## CoBrCl, 2D form, biaxially strained in plane by +1.5%
DFT (PBEsol) results
WF: 5.92 eV

## sinoite (disilicon dinitride oxide), -1.5% (010) biaxial strain
DFT (r2SCAN) results
remark: doubtful
hole effective mass mh* harmonically averaged over directions: 2.857 m0

## nickel cobalt silicide (NiCoSi4) (space group R-3m)
PET-OMat-S (machine-learned potential) results
E_form: -0.43 eV/atom

## Fe (space group I4/mmm), -2.4% biaxial strain in the (110) plane
DFT (PBEsol) results
calculated energy gap: 0.00 eV
experiment: unstrained Fe (Im-3m): band gap = 0 eV (a metal, no gap)